Simulation summary

Q: What does r2SCAN give for Ru2GdCP (space group Cmcm, no. 63)?
A: The shear elastic modulus is 86.5 GPa and the Young's modulus (Y) is 227 GPa.

Q: What does r²SCAN+rVV10 give for InEuBS4 (space group Cc, no. 9)?
A: The ΔEf is -1.17 eV atom⁻¹.

Task: estimate the r2SCAN result for LaCu3Hf4O12 (space group Im-3).
Answer: ΔEf -2.87 eV atom⁻¹

Q: What does PBE give for MgB4N4 (space group P-3m1, no. 164)?
A: The ΔEf is -0.75 eV atom⁻¹.